{"compound": "orthorhombic ScNiO3", "space_group": "Pnma, No. 62", "system": "magnetic moments reversed on every other (010) plane", "method": "r²SCAN", "maximum local spin moment [μB]": 0.876, "energy with respect to the ferromagnetically initialized state [meV per Ni atom]": 29.22}